DFT results

Q: What does RPBE-D3//r2SCAN+rVV10 give for AlMe2Cl adsorbed on α-cristobalite SiO2(101) with 4.9 NH2 per nm² (0.61 intact molecules per nm²) (remark: not checked against measurements; counts from the monomer, though the vapour can be largely dimers; the surface is metastable, as it has a lower form)?
A: The E_ads (negative for stable adsorption) is -1.62 eV.